r2SCAN+D3(BJ) predicts that barium fluorosilicate (BaSiF₆) (Fm3̄m, #225) has a formation energy of -3.8 eV per atom. In the lab, BaSiF6 (R-3m) shows a formation enthalpy of -2894 kJ/mol (298 K). SCAN predicts that Ag₂ZnSiSe₄ (Pmn2₁, #31) (remark: doubtful: it includes the strain energy of another functional's geometry) has a formation energy of -0.4 eV per atom. DFT (LDA) predicts that SiZrCN (R3m, #160) (remark: doubtful: it includes the strain energy of another functional's geometry) has a formation energy of -0.6 eV per atom. r2SCAN+SOC predicts that Nb₃WCN₂ (Imm2, #44) has a formation energy of -0.8 eV per atom. DFT (r2SCAN) predicts that Sc4Al3N7 (R3m) has a formation energy of -1.8 eV per atom. PET-OMAD-S (machine-learned potential) predicts that CdGaSbSe (R3m, #160) has a formation energy of -0.3 eV per atom. DFT (r2SCAN) predicts that Mg₂ZnNi (P4/mmm, #123) has a formation energy of -0.1 eV per atom. PBEsol+D3(BJ) predicts that La3Zn2Ga (Cmmm) (remark: doubtful: it includes the strain energy of another functional's geometry) has a formation energy of -0.4 eV per atom. DFT (PBEsol) predicts that Ca4NPTe (Cmcm) has a formation energy of -1.3 eV per atom. PET-MAD-S 1.6 (machine-learned potential) predicts that KNa₂AsS₄ (I4̄2m, #121) has a formation energy of -1.0 eV per atom. TM gives CsNaSn₂O₃ (C2, #5) (remark: doubtful: it includes the strain energy of another functional's geometry) a formation energy of -1.4 eV per atom. N12 gives Na₂Ag₂SeTe (P6̄m2, #187) a formation energy of -0.4 eV per atom. SCAN predicts that HfZr₂TiO₈ (Cmm2, #35) (remark: doubtful: it includes the strain energy of another functional's geometry) has a formation energy of -3.7 eV per atom. DFT (LDA) predicts that Sc₂ZrPd₃ (P4/mmm, #123) has a formation energy of -0.8 eV per atom. hybrid DFT (HSE06) gives Ta₅Nb (P4/mmm, #123) a formation energy of 0.0 eV per atom. TM predicts that Ta3Mo5 (P4mm) (remark: doubtful: it includes the strain energy of another functional's geometry) has a formation energy of -0.1 eV per atom. DFT (PBEsol) predicts that MgZr3 (Cmcm) has a formation energy of 0.1 eV per atom. hybrid DFT (HSE06) gives ordered Pt₂Ge₀.₅Si₀.₅ (P4/mmm, #123) a formation energy of -0.7 eV per atom. PET-MAD-S 1.6 (machine-learned potential) gives CsBrF₂ (P6₃/mmc, #194) a formation energy of -2.0 eV per atom. optB88-vdW predicts that In₂AlN₂P (P3m1, #156) (remark: doubtful: it includes the strain energy of another functional's geometry) has a formation energy of -0.3 eV per atom. r2SCAN+D3(BJ) gives InBrI₂ (P1̄, #2) a formation energy of -1.0 eV per atom. hybrid DFT (HSE06) predicts that BaPdP₂ (Cmcm, #63) has a formation energy of -0.9 eV per atom. DFT (PBEsol) gives Mg₂Cd₃ZnO₆ (C2, #5) a formation energy of -1.6 eV per atom. DFT (PBEsol) predicts that Ta₃VNb₂Ru₂ (Fmmm, #69) has a formation energy of -0.2 eV per atom.